Calculated properties

reaction Al(C2H5)2(acac)* → Al(C2H5)(acac)* + C2H5* on Al/Cu-terminated θ-CuAl2(101), acac: acetylacetonate by optB88-vdW//rev-vdW-DF2 (remark: this method puts whole depositions too far uphill) -> energy of reaction with all species adsorbed separately -0.53 eV
dissociation of adsorbed CH3CHI into adsorbed CH2CHI and H on Pt(111) by RPBE//rev-vdW-DF2 (remark: not checked against measurements) -> energy of reaction with all species adsorbed separately 0.21 eV
α-cristobalite SiO2(101) with 4.9 single silanols per nm², reaction O-Si(OEt)3* → O-SiH(OEt)2* + MeCH=O (β-hydride elimination; following O-H* + Si(OEt)4 → O-Si(OEt)3* + EtOH; the grafted Si is bonded to one O of the surface), 1.63 nm² cell by r2SCAN+rVV10 (remark: not checked against measurements) -> overall reaction energy, products separated 2.34 eV, pre-desorption reaction energy (to adsorbed products) 1.92 eV, product desorption energy 0.42 eV
the reaction BH3* → BH2* + H* on Ir(111) precovered with 1.9 acac per nm², 1.61 nm² cell, acac: acetylacetonate by RPBE//rev-vdW-DF2 (remark: not checked against measurements) -> energy of reaction with all species adsorbed separately -0.05 eV
the reaction RuH(PF3)4* → Ru(PF3)4* + H* on Al/Ru-terminated RuAl(110) by optB88-vdW//rev-vdW-DF2 (remark: this method puts whole depositions too far uphill) -> energy of reaction with all species adsorbed separately -0.43 eV
loss of one H atom from adsorbed HCOOH to the Rh(111) surface, leaving HCOO* and H*, at a CH2CHCH2 precoverage of 3.0 per nm², 1.01 nm² surface supercell by rev-vdW-DF2 (remark: not checked against measurements) -> energy of reaction with all species adsorbed separately -0.79 eV
Cl-terminated Si(100)-(2×1) (one Cl per dimer atom), etch step (*O)(*Si)(*SiCl)SiCl + Cl(g) → (*Si)(*SiCl)SiCl2 + *O• (Cl• breaking the Si-O back bond, from the Si side; O inserted in one of its back bonds), 1.18 nm² supercell by HSE06-D3(BJ)//r2SCAN+rVV10 (remark: not checked against measurements; other bonds change too; without the halogen atom's spin-orbit coupling) -> relative energy of the product (separated reactants = 0) -0.77 eV
the reaction HI* → H* + I* on Mo/Si-terminated tetragonal MoSi2(110) by optB88-vdW//rev-vdW-DF2 (remark: not checked against measurements) -> energy of reaction with all species adsorbed separately -1.24 eV
reaction Zr(CH3CH(CH2)CH3)CpCl2* + H* → ZrCpCl2* + CH3CH(CH3)CH3* on Al-terminated D023-ZrAl3(110) by optB88-vdW//rev-vdW-DF2 (remark: this method puts whole depositions too far uphill) -> energy of reaction with all species adsorbed separately -1.00 eV
reaction Hf(NH3)(Cp)* → Hf(Cp)* + NH3* on Hf/N-terminated HfN(100) by optB88-vdW//rev-vdW-DF2 (remark: this method puts whole depositions too far uphill) -> energy of reaction with all species adsorbed separately -0.28 eV
hydroxylated α-Al2O3(0001), with 15.3 bridging OH per nm², reaction O-H* + O-B(OH)2* → (O)2B(OH)* + H2O (condensation; following O-H* + BCl3 → O-BCl2* + HCl and then O-BCl2* + H2O → O-BCl(OH)* + HCl and then O-BCl(OH)* + H2O → O-B(OH)2* + HCl; the grafted B is bonded to one O of the surface), 1.37 nm² cell by RPBE//r2SCAN+rVV10 (remark: not checked against measurements) -> energy of reaction including desorption of the gaseous product 0.60 eV, reaction energy to separated products at the most favourable site found 0.62 eV, energy of reaction to the adsorbed products, without desorption 1.39 eV
decomposition of AlH(CH3)2* to Al(CH3)2* + H* over Al/Co-terminated CoAl(110) in the presence of coadsorbed CO (6.6 nm⁻²), 0.91 nm² surface supercell by optB88-vdW//rev-vdW-DF2 (remark: this method puts whole depositions too far uphill) -> energy of reaction with all species adsorbed separately -0.37 eV
reaction Ta(CH3O)N* + H* → TaN* + CH3OH* on N-terminated ε-TaN(10-11) by optB88-vdW//rev-vdW-DF2 (remark: this method puts whole depositions too far uphill) -> energy of reaction with all species adsorbed separately 1.85 eV
loss of one H atom from adsorbed CH3OH to the Ru(10-15) surface, leaving CH2OH* and H*, at a CO precoverage of 8.9 per nm², 1.35 nm² surface supercell by RPBE//rev-vdW-DF2 (remark: not checked against measurements; the search may have missed a lower arrangement of the layer) -> energy of reaction with all species adsorbed separately 0.69 eV
the reaction CH2C(CH2)NH2* → CH2C(CH2)NH* + H* on Al/Cu-terminated η2-CuAl(001) (axes b < c < a) by r2SCAN+rVV10//rev-vdW-DF2 (remark: not checked against measurements) -> energy of reaction with all species adsorbed separately -0.33 eV
BH3* + Cl* → BH2* + HCl* on Mo(321) predosed to 7.2 Cl per nm², 1.11 nm² surface supercell by optB88-vdW//rev-vdW-DF2 (remark: not checked against measurements; the layer rearranges into a higher form than its reference, and a lower one may exist) -> energy of reaction with all species adsorbed separately 1.47 eV
fivefold-coordinated site on GaF3(01-12), ligand transfer F* + NbCl5 → Cl* + NbFCl4, which hands Cl to a top Ga atom (originally bonded to 5 F), surface unit cell of 2.01 nm² by r2SCAN+rVV10 (remark: not checked against measurements; the ligand ends on another atom) -> reaction energy from the separated reactants to the separated products -0.46 eV
the reaction AlH(CH3)2* → Al(CH3)2* + H* on Al-terminated Al3Ti(110) precovered with 17.1 Al per nm², 1.4 nm² cell by rev-vdW-DF2 (remark: this method puts whole depositions too far uphill) -> energy of reaction with all species adsorbed separately 0.19 eV
H-containing amorphous SiOCN (11 at.% H, simulated as Si40O40N18C10H14), reaction Si-C + CH3OH → Si-OCH3 + H-C of one molecule with one Si-C bond, lowest value found among bonds of this type by r2SCAN+rVV10 (remark: this method missed its lab check on reaction energies; the glass is a bond-switching model) -> energy of the product minus that of the free molecule plus the empty glass -3.23 eV
the reaction cyclo[C(CH3)(NCH3)N(CH3)SiH]* → cyclo[C(CH3)(NCH3)N(CH3)Si]* + H* on Ni/Si-terminated NiSi(010) (axes b < a < c) by rev-vdW-DF2 (remark: not checked against measurements; a bond is so stretched that an adsorbate may be little more than its pieces) -> energy of reaction with all species adsorbed separately -0.17 eV
hydrogen-covered Si(001) with a (2×1) reconstruction, reaction GeH3(g) + H* → GeH4(g) (abstraction by a radical) at a surface Ge atom next to Ge, 2.36 nm² surface cell by HSE06-D3(BJ)//r2SCAN+rVV10 (remark: not checked against measurements) -> reaction energy from separated reactants to separated products -0.55 eV, ΔE_rxn from separated reactants to products still adsorbed on the surface -0.86 eV, gaseous product desorption energy 0.31 eV
reaction Al(CH3CH(CH2)CH3)(dmap)* → Al(CH3CH(CH2)CH3)* + dmap* on Al-terminated Ni2Al3(10-11), dmap: 1-dimethylamino-2-propoxide by RPBE//rev-vdW-DF2 (remark: this method puts whole depositions too far uphill) -> energy of reaction with all species adsorbed separately -0.27 eV
the reaction SiHN(CH3)2* → SiN(CH3)2* + H* on Co/Si-terminated CoSi2(110) by r2SCAN+rVV10//rev-vdW-DF2 (remark: not checked against measurements) -> energy of reaction with all species adsorbed separately -0.58 eV